Calculated properties

BaNiO3 (P6_3mc, No. 186) (+2.4% uniaxial deformation along [1-100], cell otherwise fixed) was studied in DFT-r2SCAN (remark: doubtful), where its elastic strain energy equals 3.822 meV atom⁻¹ and its tension-positive uniaxial stress equals 3.728 GPa.
orthorhombic LaGaO3 (+0.75% isotropic strain within the (001) plane) was studied in DFT-r2SCAN, where its elastic strain energy equals 1.162 meV atom⁻¹ and its mean in-plane stress σ∥ (positive = tensile) equals 2.090 GPa.
Within MACE-MPA-0+D3(BJ) (machine-learned potential), CsScS2 (P6_3/mmc, No. 194) (-4.5% axial strain in the [1-100] direction) is found to have an elastic strain energy of 11.74 meV atom⁻¹ and a tension-positive uniaxial stress of -3.241 GPa.
Within DFT-PBEsol, CdInPSe (R3m, No. 160) (-3% axial strain in the [0001] direction) is found to have an elastic strain energy of 6.342 meV atom⁻¹ and a tension-positive uniaxial stress of -2.451 GPa.
Within PET-OMat-S (machine-learned potential), Ta7Mo (Cmmm, No. 65) (-0.8% isotropic strain within the (010) plane) is found to have an elastic strain energy of 1.407 meV atom⁻¹ and a mean in-plane stress σ∥ (positive = tensile) of -1.553 GPa.
Within SevenNet-l3i5 (machine-learned potential), ordered Cd0.4Hg0.6Te (R3m, No. 160) (-1% isotropic strain within the (0001) plane) is found to have an elastic strain energy of 1.443 meV atom⁻¹ and a mean in-plane stress σ∥ (positive = tensile) of -0.636 GPa.
Within PET-OMat-S (machine-learned potential), pyrite-type ZnO2 (+3% isotropic strain within the (001) plane) is found to have an elastic strain energy of 9.980 meV atom⁻¹ and a mean in-plane stress σ∥ (positive = tensile) of 4.914 GPa.
Within CHGNet 0.3.0 (machine-learned potential), NbAs (I4_1md, No. 109) (-2% isotropic strain within the (110) plane) is found to have an elastic strain energy of 7.033 meV atom⁻¹ and a mean in-plane stress σ∥ (positive = tensile) of -3.353 GPa.
Within DFT (LDA), TiO2-II (Pbcn, No. 60) (-0.5% isotropic strain within the (001) plane) is found to have an elastic strain energy of 0.601 meV atom⁻¹ and a mean in-plane stress σ∥ (positive = tensile) of -1.957 GPa.
Within MACE-MPA-0 (machine-learned potential), tetragonal Pt2Si (+1.8% shear, axes [110] and [001]) (remark: doubtful) is found to have an elastic strain energy of 0.818 meV atom⁻¹ and a tangential stress of 0.930 GPa.
Pb3Sn3SeS5 (Cm, No. 8) (+0.75% isotropic strain within the (100) plane) was studied in DFT (LDA), where its elastic strain energy equals 0.663 meV atom⁻¹ and its mean in-plane stress σ∥ (positive = tensile) equals 0.556 GPa.
rutile GeO2 (P4_2/mnm, No. 136) (-2% axial strain in the [001] direction) was studied in PET-OMat-S (machine-learned potential), where its elastic strain energy equals 4.904 meV atom⁻¹ and its tension-positive uniaxial stress equals -8.205 GPa.